Computed values

Formula; System; Functional; Remark; Result
α-quartz SiO2(10-10) slab with vicinal silanols at 7.6 per nm²; band of the antisymmetric C-H stretch of CH3 bonded to Si (6 modes per cell) at the reacting site after the step O-H* + SiMe3(NMe2) → O-SiMe3* + HNMe2, 1.3 nm² surface cell; r2SCAN+rVV10; "such values missed their lab check in r2SCAN+rVV10; the product may have lower forms"; "intensity-weighted mean harmonic frequency 3100 1/cm; ν_anh (Morse estimate) 2975 1/cm; harmonic frequency of the deuterated isotopologue (D replacing H) 2292 1/cm"
diamond-cubic Ge; nearest-neighbor C(Ge)–Sb(Ge) pair, at the measured lattice, charge +1, C3v symmetry, local vibrational mode: the highest of 2, 2-fold degenerate; DFT (r2SCAN); -; "ω_harm 514 1/cm; harmonic vibrational frequency (64-site supercell, single k-point) 525 1/cm; harmonic vibrational wavenumber after ¹²C → ¹³C isotopic substitution of the defect's C 495 1/cm"